Calculated properties

Compound; Case; Method; Remark; Result
amorphous indium-zinc oxide (2:1 In:Zn); In atom (bonded to 6 O at 2.12 to 2.26 Å), pristine structure from quench run 4; r2SCAN with semicore states; "such values missed their lab check, which had only other elements; a learned potential made the glass"; C_Q (e²qQ/h) of ¹¹⁵In 126 MHz
amorphous indium-gallium oxide (1:5 In:Ga); "In atom (bonded to 5 O and 1 H; to 6 O without the defect; 2.01 Å from the defect) at an O vacancy holding one H (charge +1; as H on metal; the missing O was bonded to 1 In and 2 Ga; nearest metals Ga at 2.0 Å, In at 2.1 Å, Ga at 3.0 Å, Ga at 3.1 Å and Ga at 3.6 Å)"; r2SCAN; "such values missed their lab check, which had only other elements; a learned potential made the glass"; "C_Q (e²qQ/h) of ¹¹⁵In 211 MHz; quadrupole asymmetry parameter η 0.56"
amorphous In-Ga-Zn oxide (In:Ga:Zn = 2:1:3); "In atom (bonded to 6 O; 3.78 Å from the defect) at an O vacancy holding one H (charge -1; as H on metal; the missing O was bonded to 2 In and 1 Ga; nearest metals Ga at 2.0 Å, In at 2.4 Å, In at 2.4 Å, Zn at 3.1 Å and Ga at 3.1 Å)"; r2SCAN; "such values missed their lab check, which had only other elements; a learned potential made the glass; it may ionize in a larger cell; metals trap two of the electrons, and in HSE06 such forms are almost never as stable as charge +1; includes a lasting rearrangement of the glass"; "C_Q (e²qQ/h) of ¹¹⁵In 174 MHz; quadrupole asymmetry parameter η 0.81"
amorphous In-Ga-Zn-O (In:Ga:Zn = 1:2:1); "In atom (bonded to 6 O; to 7 O without the defect; 2.39 Å from the defect) at an O vacancy (charge +2; the missing O was bonded to 1 In and 2 Ga; nearest metals In at 2.4 Å, Ga at 2.4 Å, Zn at 2.7 Å, Zn at 2.8 Å and Zn at 3.0 Å)"; HSE06 on r2SCAN geometries; "such values missed their lab check, which had only other elements; a learned potential made the glass"; C_Q (e²qQ/h) of ¹¹⁵In -198 MHz
amorphous indium-gallium oxide (2:1 In:Ga); "In atom (bonded to 5 O; 3.91 Å from the defect) at interstitial H (charge -1; as H on metal; nearest metals In at 1.8 Å, In at 2.0 Å, Ga at 2.4 Å, Ga at 3.3 Å and Ga at 3.6 Å)"; HSE06 on r2SCAN geometries; "such values missed their lab check, which had only other elements; a learned potential made the glass; usually not the lowest form at this charge; the sign means little, as η is near 1"; C_Q (e²qQ/h) of ¹¹⁵In -280 MHz
amorphous indium-zinc oxide (1:2 In:Zn); "In atom (bonded to 6 O; 3.36 Å from the defect) at interstitial H (charge +1; as a hydroxyl; nearest metals Zn at 2.5 Å, In at 2.6 Å, Zn at 2.6 Å, Zn at 2.6 Å and In at 3.0 Å)"; r2SCAN; "such values missed their lab check, which had only other elements; a learned potential made the glass; includes a lasting rearrangement of the glass; the sign means little, as η is near 1"; "C_Q (e²qQ/h) of ¹¹⁵In -113 MHz; quadrupole asymmetry parameter η 0.99"
amorphous In-Ga-Zn-O (In:Ga:Zn = 2:3:1); In atom (bonded to 6 O at 2.14 to 2.21 Å), pristine structure from quench run 7; LAK on r2SCAN geometries; "such values missed their lab check, which had only other elements; a learned potential made the glass"; C_Q (e²qQ/h) of ¹¹⁵In 90 MHz
amorphous In-Zn oxide (In:Zn = 5:1); "In atom (bonded to 6 O; 3.64 Å from the defect) at an O vacancy holding one H (charge -1; as H on metal; the missing O was bonded to 3 In; nearest metals In at 1.7 Å, In at 1.9 Å, In at 2.3 Å, Zn at 3.0 Å and In at 3.8 Å)"; LAK on r2SCAN geometries; "such values missed their lab check, which had only other elements; a learned potential made the glass; it may ionize in a larger cell; metals trap two of the electrons, and in HSE06 such forms are almost never as stable as charge +1"; C_Q (e²qQ/h) of ¹¹⁵In 123 MHz
amorphous InGaZnO4 of low density (4.75 g/cm³); "In atom (bonded to 5 O; 2.79 Å from the defect) at two interstitial H from a split H2 (charge 0; as one H on metal and a hydroxyl; the metals nearest to either H are In at 1.7 Å, Zn at 2.4 Å, Zn at 2.4 Å, In at 2.8 Å and Zn at 3.4 Å)"; HSE06 on r2SCAN geometries; "such values missed their lab check, which had only other elements; a learned potential made the glass; the structure isn't a minimum in HSE06"; C_Q (e²qQ/h) of ¹¹⁵In -256 MHz
amorphous In-Ga-Zn oxide (In:Ga:Zn = 1:4:1); "In atom (bonded to 5 O; 3.61 Å from the defect) at an O vacancy holding one H (charge +1; as H on metal; the missing O was bonded to 2 Ga; nearest metals Ga at 1.8 Å, Ga at 2.4 Å, Zn at 2.7 Å, Ga at 2.9 Å and Zn at 3.0 Å)"; r2SCAN; "such values missed their lab check, which had only other elements; a learned potential made the glass"; "C_Q (e²qQ/h) of ¹¹⁵In 137 MHz; quadrupole asymmetry parameter η 0.70"
amorphous In-Ga-Zn-O (In:Ga:Zn = 5:1:3); "In atom (bonded to 5 O; 2.83 Å from the defect) at an O vacancy holding one H (charge -1; as H on metal; the missing O was bonded to 2 In and 2 Zn; nearest metals In at 1.7 Å, In at 2.0 Å, Zn at 2.3 Å, Zn at 2.9 Å and Ga at 3.6 Å)"; r2SCAN; "such values missed their lab check, which had only other elements; a learned potential made the glass; it may ionize in a larger cell; metals trap two of the electrons, and in HSE06 such forms are almost never as stable as charge +1"; "C_Q (e²qQ/h) of ¹¹⁵In 252 MHz; quadrupole asymmetry parameter η 0.48"
amorphous In-Ga-Zn-O (In:Ga:Zn = 3:1:1); "In atom (bonded to 6 O; 3.33 Å from the defect) at interstitial H (charge +1; as a hydroxyl; nearest metals In at 2.4 Å, Zn at 2.6 Å, In at 2.6 Å, In at 2.9 Å and Ga at 3.0 Å)"; r2SCAN; "such values missed their lab check, which had only other elements; a learned potential made the glass; the sign means little, as η is near 1"; "C_Q (e²qQ/h) of ¹¹⁵In -121 MHz; quadrupole asymmetry parameter η 0.99"
amorphous indium-gallium oxide (3:1 In:Ga); "In atom (bonded to 6 O; 3.07 Å from the defect) at interstitial H (charge +1; as a hydroxyl; nearest metals In at 2.5 Å, In at 2.7 Å, In at 2.9 Å, In at 3.0 Å and In at 3.1 Å)"; HSE06 on r2SCAN geometries; "such values missed their lab check, which had only other elements; a learned potential made the glass"; C_Q (e²qQ/h) of ¹¹⁵In 140 MHz
amorphous In-Ga oxide (In:Ga = 1:1); "In atom (bonded to 6 O; 3.99 Å from the defect) at an O vacancy (charge +2; the missing O was bonded to 3 In and 1 Ga; nearest metals In at 2.1 Å, Ga at 2.2 Å, In at 2.3 Å, In at 2.6 Å and Ga at 3.4 Å)"; HSE06 on r2SCAN geometries; "such values missed their lab check, which had only other elements; a learned potential made the glass"; C_Q (e²qQ/h) of ¹¹⁵In 298 MHz
amorphous indium-zinc oxide (1:1 In:Zn); In atom (bonded to 6 O at 2.10 to 2.35 Å), pristine structure from quench run 5; LAK on r2SCAN geometries; "such values missed their lab check, which had only other elements; a learned potential made the glass"; C_Q (e²qQ/h) of ¹¹⁵In 152 MHz
amorphous In2O3; In atom (bonded to 5 O at 2.05 to 2.19 Å), pristine structure from quench run 5; r2SCAN with semicore states; "such values missed their lab check, which had only other elements; a learned potential made the glass"; C_Q (e²qQ/h) of ¹¹⁵In 195 MHz
amorphous In-Ga-Zn-O (In:Ga:Zn = 3:2:1); In atom (bonded to 5 O at 2.07 to 2.15 Å), pristine structure from quench run 3; LAK on r2SCAN geometries; "such values missed their lab check, which had only other elements; a learned potential made the glass"; C_Q (e²qQ/h) of ¹¹⁵In 192 MHz
amorphous In-Ga-Zn oxide (In:Ga:Zn = 4:1:1); In atom (bonded to 5 O at 2.03 to 2.53 Å), defect-free, quenched sample 7; LAK on r2SCAN geometries; "such values missed their lab check, which had only other elements; a learned potential made the glass"; C_Q (e²qQ/h) of ¹¹⁵In 247 MHz
amorphous In-Ga-Zn-O (In:Ga:Zn = 10:1:1); In atom (bonded to 5 O at 2.08 to 2.37 Å), pristine structure from quench run 7; LAK on r2SCAN geometries; "such values missed their lab check, which had only other elements; a learned potential made the glass"; C_Q (e²qQ/h) of ¹¹⁵In 216 MHz
amorphous In-Ga-Zn-O (In:Ga:Zn = 5:1:6); "In atom (bonded to 5 O; 3.81 Å from the defect) at interstitial H (charge +1; as a hydroxyl; nearest metals Zn at 2.5 Å, Zn at 2.5 Å, Zn at 2.5 Å, Zn at 2.6 Å and Zn at 2.8 Å)"; HSE06 on r2SCAN geometries; "such values missed their lab check, which had only other elements; a learned potential made the glass; includes a lasting rearrangement of the glass"; C_Q (e²qQ/h) of ¹¹⁵In 196 MHz
amorphous In-Ga oxide (In:Ga = 1:2); "In atom (bonded to 6 O; 3.81 Å from the defect) at interstitial H (charge -1; as H on metal; nearest metals Ga at 1.8 Å, In at 2.0 Å, In at 2.7 Å, Ga at 3.2 Å and In at 3.4 Å)"; r2SCAN; "such values missed their lab check, which had only other elements; a learned potential made the glass; usually not the lowest form at this charge"; "C_Q (e²qQ/h) of ¹¹⁵In -94 MHz; quadrupole asymmetry parameter η 0.71"
amorphous In-Zn oxide (In:Zn = 1:3); "In atom (bonded to 6 O; 2.93 Å from the defect) at interstitial H (charge -1; as H on metal; nearest metals Zn at 1.6 Å, Zn at 1.7 Å, Zn at 2.7 Å, In at 2.9 Å and Zn at 3.2 Å)"; r2SCAN; "such values missed their lab check, which had only other elements; a learned potential made the glass; usually not the lowest form at this charge; includes a lasting rearrangement of the glass"; "C_Q (e²qQ/h) of ¹¹⁵In -259 MHz; quadrupole asymmetry parameter η 0.17"
amorphous indium-zinc oxide (1:5 In:Zn); In atom (bonded to 6 O at 2.08 to 2.36 Å), pristine structure from quench run 5; LAK on r2SCAN geometries; "such values missed their lab check, which had only other elements; a learned potential made the glass"; C_Q (e²qQ/h) of ¹¹⁵In 187 MHz
amorphous In-Ga-Zn-O (In:Ga:Zn = 2:1:1); In atom (bonded to 5 O at 2.00 to 2.36 Å), pristine structure from quench run 8; LAK on r2SCAN geometries; "such values missed their lab check, which had only other elements; a learned potential made the glass"; C_Q (e²qQ/h) of ¹¹⁵In -219 MHz